First-principles data

According to transition-state theory on HSE06-D3(BJ)//r2SCAN+rVV10, SiCl4 adsorbed on dehydrated a-SiO2 (1.4 free OH nm⁻², strained and exposed Si) (1.45 nm² periodic slab model) (remark: not checked against measurements; one patch of a glass that a learned potential made; the slab has a lower form) has a molecular desorption activation energy from the local Arrhenius slope at 250 °C of 0.60 eV, a log10(k_des/s⁻¹) for molecular desorption at 150 °C of 8.7, a log10(k_des/s⁻¹) for molecular desorption at 250 °C of 10.1, a log10(k_des/s⁻¹) for molecular desorption at 350 °C of 11.0 and a log10(k_des/s⁻¹) for molecular desorption at 450 °C of 11.7.

According to transition-state theory on rev-vdW-DF2//r2SCAN+rVV10, tetrakis(ethylmethylamido)hafnium adsorbed on hydroxylated monoclinic ZrO2 (-111) surface with a bridging OH density of 4.5 nm⁻² (1.33 nm² periodic slab model) (remark: not checked against measurements; includes a rearrangement of the surface) has a molecular desorption activation energy from the local Arrhenius slope at 250 °C of 1.56 eV, a log10(k_des/s⁻¹) for molecular desorption at 150 °C of 6.2, a log10(k_des/s⁻¹) for molecular desorption at 250 °C of 9.8 and a log10(k_des/s⁻¹) for molecular desorption at 350 °C of 12.2.

According to transition-state theory on r2SCAN+rVV10, tetrakis(ethylmethylamido)hafnium adsorbed on a full inhibitor layer of butanethiol (bound by BuSH → C4H9* + S* + ½ H2; 2.7 per nm²) on pristine W(110) (1.48 nm² periodic slab model) (remark: not checked against measurements; with estimated vibrations) has a molecular desorption activation energy from the local Arrhenius slope at 250 °C of 0.99 eV, a log10 of the attempt frequency for molecular desorption in s⁻¹ at 250 °C of 20.4, a log10(k_des/s⁻¹) for molecular desorption at 150 °C of 8.7, a log10(k_des/s⁻¹) for molecular desorption at 250 °C of 10.9 and a log10(k_des/s⁻¹) for molecular desorption at 350 °C of 12.5.

At the transition-state theory on r2SCAN+rVV10 level, chlorotrimethylsilane adsorbed on amorphous HfO2 surface with an OH density of 6.7 nm⁻² (1.19 nm² periodic slab model) (remark: not checked against measurements; one patch of a glass that a learned potential made) shows a molecular desorption activation energy from the local Arrhenius slope at 250 °C of 0.75 eV, a log10 of the attempt frequency for molecular desorption in s⁻¹ at 250 °C of 16.3, a log10(k_des/s⁻¹) for molecular desorption at 150 °C of 7.4, a log10(k_des/s⁻¹) for molecular desorption at 250 °C of 9.1, a log10(k_des/s⁻¹) for molecular desorption at 350 °C of 10.2 and a log10(k_des/s⁻¹) for molecular desorption at 450 °C of 11.0.

According to transition-state theory on r2SCAN+rVV10, tricarbonyl(trimethylenemethane)ruthenium adsorbed on a full inhibitor layer of dichlorodimethylsilane (bound by SiMe2Cl2 + H* → SiC2H6Cl* + HCl; 2.6 per nm²), less one molecule per cell, on amorphous Si3N4 with 4.3 NH2 and 4.3 NH per nm² (1.16 nm² cell) (remark: not checked against measurements; one patch of a glass that a learned potential made; the slab has a lower form; with estimated vibrations) has a molecular desorption activation energy from the local Arrhenius slope at 250 °C of 0.48 eV, a log10 of the attempt frequency for molecular desorption in s⁻¹ at 250 °C of 17.6, a log10(k_des/s⁻¹) for molecular desorption at 150 °C of 11.8 and a log10(k_des/s⁻¹) for molecular desorption at 250 °C of 12.9.

According to transition-state theory on optB88-vdW//r2SCAN+rVV10, Mo(C6H6)2 adsorbed on bare Co(0001) (0.84 nm² cell) (remark: not checked against measurements; a structure isn't fully relaxed; crowded by its periodic images; the adsorbed molecule has a nearly broken bond) has a molecular desorption activation energy from the local Arrhenius slope at 250 °C of 2.08 eV, a log10(k_des/s⁻¹) for molecular desorption at 150 °C of -7.9, a log10(k_des/s⁻¹) for molecular desorption at 250 °C of -3.2, a log10(k_des/s⁻¹) for molecular desorption at 350 °C of 0.0 and a log10(k_des/s⁻¹) for molecular desorption at 450 °C of 2.3.

According to transition-state theory on rev-vdW-DF2//r2SCAN+rVV10, RuO4 adsorbed on a full inhibitor layer of N,N-dimethylaniline (bound by PhNMe2 → C8H10N* + ½ H2; 1.9 per nm²) on pristine Ru(0001) (1.57 nm² periodic slab model) (remark: not checked against measurements; its electronic state is in doubt; with estimated vibrations) has a molecular desorption activation energy from the local Arrhenius slope at 250 °C of 2.12 eV, a log10(k_des/s⁻¹) for molecular desorption at 150 °C of -7.5, a log10(k_des/s⁻¹) for molecular desorption at 250 °C of -2.7 and a log10(k_des/s⁻¹) for molecular desorption at 350 °C of 0.6.

According to transition-state theory on optB88-vdW//r2SCAN+rVV10, Hf(NO3)4 adsorbed on a full inhibitor layer of butanethiol (bound by BuSH → C4H9S* + ½ H2; 6.1 per nm²), less one molecule per cell, on pristine Cu(111) (1.48 nm² periodic slab model) (remark: not checked against measurements; the adsorbed precursor is ionized, so this holds only at about one per cell; with estimated vibrations) has a molecular desorption activation energy from the local Arrhenius slope at 250 °C of 1.12 eV, a log10(k_des/s⁻¹) for molecular desorption at 150 °C of 4.3, a log10(k_des/s⁻¹) for molecular desorption at 250 °C of 6.8 and a log10(k_des/s⁻¹) for molecular desorption at 350 °C of 8.6.

At the transition-state theory on ωB97M-V//r2SCAN+rVV10 level, H2O adsorbed on a full inhibitor layer of butylphosphonic acid (bound by BuPO3H2 + OH* → PC4H10O3* + H2O; 4.7 per nm²) on amorphous Ta2O5 surface with an OH density of 4.7 nm⁻² (1.27 nm² periodic slab model) (remark: r2SCAN+rVV10 missed its lab check on layers' densities and losses; one patch of a glass that a learned potential made; the reference surface relaxed to a lower form; the slab has a lower form) shows a molecular desorption activation energy from the local Arrhenius slope at 250 °C of 0.48 eV, a log10(k_des/s⁻¹) for molecular desorption at 150 °C of 10.2, a log10(k_des/s⁻¹) for molecular desorption at 250 °C of 11.3, a log10(k_des/s⁻¹) for molecular desorption at 350 °C of 12.0 and a log10(k_des/s⁻¹) for molecular desorption at 450 °C of 12.5.

According to transition-state theory on rev-vdW-DF2//r2SCAN+rVV10, tricarbonyl(cycloheptatriene)molybdenum adsorbed on a full inhibitor layer of butylphosphonic acid (bound by BuPO3H2 + OH* → PC4H10O3* + H2O; 5.4 per nm²) on amorphous Al2O3 surface with an OH density of 7.2 nm⁻² (1.11 nm² periodic slab model) (remark: not checked against measurements; one patch of a glass that a learned potential made; the reference layer relaxed to a lower form; the slab has a lower form; with estimated vibrations) has a molecular desorption activation energy from the local Arrhenius slope at 250 °C of 0.54 eV, a log10(k_des/s⁻¹) for molecular desorption at 150 °C of 11.5 and a log10(k_des/s⁻¹) for molecular desorption at 250 °C of 12.8.

According to transition-state theory on rev-vdW-DF2//r2SCAN+rVV10, MoO2Cl2 adsorbed on a full inhibitor layer of (dimethylamino)trimethylsilane (bound by SiMe3(NMe2) → SiC3H9* + C2H6N*; 1.3 per nm²), less one molecule per cell, on bare C54 TiSi2(001) surface (1.57 nm² periodic slab model) (remark: not checked against measurements; its electronic state is in doubt; the slab has a lower form; with estimated vibrations) has a molecular desorption activation energy from the local Arrhenius slope at 400 °C of 4.95 eV, a log10(k_des/s⁻¹) for molecular desorption at 250 °C of -29.9, a log10(k_des/s⁻¹) for molecular desorption at 400 °C of -19.2 and a log10(k_des/s⁻¹) for molecular desorption at 550 °C of -12.5.

According to transition-state theory on optB88-vdW//r2SCAN+rVV10, HfCl4 adsorbed on a full inhibitor layer of acetic acid (bound by AcOH + OH* → C2H3O2* + H2O; 3.4 per nm²) on amorphous WO3 with 4.1 OH/nm² (model of the native oxide on W) (1.46 nm² periodic slab model) (remark: not checked against measurements; one patch of a glass that a learned potential made; with estimated vibrations) has a molecular desorption activation energy from the local Arrhenius slope at 250 °C of 1.37 eV, a log10(k_des/s⁻¹) for molecular desorption at 150 °C of 1.9, a log10(k_des/s⁻¹) for molecular desorption at 250 °C of 5.1 and a log10(k_des/s⁻¹) for molecular desorption at 350 °C of 7.2.

At the transition-state theory on rev-vdW-DF2//r2SCAN+rVV10 level, tetrakis(dimethylamido)hafnium adsorbed on a full inhibitor layer of acetic acid (bound by AcOH → C2H3O* + O* + ½ H2; 3.9 per nm²), less one molecule per cell, on pristine Mo(110) (1.54 nm² periodic slab model) (remark: not checked against measurements; with estimated vibrations) shows a molecular desorption activation energy from the local Arrhenius slope at 250 °C of 1.38 eV, a log10(k_des/s⁻¹) for molecular desorption at 150 °C of 6.6, a log10(k_des/s⁻¹) for molecular desorption at 250 °C of 9.8 and a log10(k_des/s⁻¹) for molecular desorption at 350 °C of 11.9.

According to transition-state theory on rev-vdW-DF2//r2SCAN+rVV10, bis(cyclopentadienyl)cobalt adsorbed on OH-covered Cu2O(100) (5.6 bridging OH per nm²), a model for native Cu oxide (1.43 nm² periodic slab model) (remark: not checked against measurements) has a molecular desorption activation energy from the local Arrhenius slope at 250 °C of 0.50 eV, a log10(k_des/s⁻¹) for molecular desorption at 150 °C of 10.9, a log10(k_des/s⁻¹) for molecular desorption at 250 °C of 12.0 and a log10(k_des/s⁻¹) for molecular desorption at 350 °C of 12.8.

At the transition-state theory on r2SCAN+rVV10 level, tetrakis(dimethylamido)hafnium adsorbed on a full inhibitor layer of pyridine (bound by pyridine + H* → C5H6N*; 1.4 per nm²) on amorphous TiO2 surface with an OH density of 4.1 nm⁻² (1.46 nm² periodic slab model) (remark: not checked against measurements; one patch of a glass that a learned potential made; the reference layer relaxed to a lower form; with estimated vibrations) shows a molecular desorption activation energy from the local Arrhenius slope at 250 °C of 1.80 eV, a log10 of the attempt frequency for molecular desorption in s⁻¹ at 250 °C of 23.0, a log10(k_des/s⁻¹) for molecular desorption at 150 °C of 1.6, a log10(k_des/s⁻¹) for molecular desorption at 250 °C of 5.7 and a log10(k_des/s⁻¹) for molecular desorption at 350 °C of 8.4.

According to transition-state theory on r2SCAN+rVV10, dicarbonyl(methylcyclopentadienyl)(nitrosyl)molybdenum adsorbed on bare (100) face of TiN (1.16 nm² periodic slab model) (remark: not checked against measurements) has a molecular desorption activation energy from the local Arrhenius slope at 250 °C of 2.91 eV, a log10 of the attempt frequency for molecular desorption in s⁻¹ at 250 °C of 20.6, a log10(k_des/s⁻¹) for molecular desorption at 150 °C of -14.1, a log10(k_des/s⁻¹) for molecular desorption at 250 °C of -7.4, a log10(k_des/s⁻¹) for molecular desorption at 350 °C of -2.9 and a log10(k_des/s⁻¹) for molecular desorption at 450 °C of 0.3.